Calculated properties

With r2SCAN meta-GGA, we obtain for an In atom (bonded to 4 O and 1 H; to 5 O without the defect; 1.88 Å from the defect) at interstitial H (charge -1; as H on metal; nearest metals Ga at 1.8 Å, In at 1.9 Å, Zn at 3.0 Å, In at 3.4 Å and In at 3.4 Å) in amorphous InGaZnO_x (In/Ga/Zn molar ratio 3/1/1) (remark: not checked against measurements; a learned potential made the glass; usually not the lowest form at this charge; without the cell's charged background, about 0.2 eV higher per unit of positive charge; with the core hole its sign may differ) an initial-state In 1s core-level binding energy shift relative to the In average in the defect-free film of 0.15 eV and an initial-state chemical shift of the In 1s XPS binding energy from the same atom's defect-free value of -0.16 eV.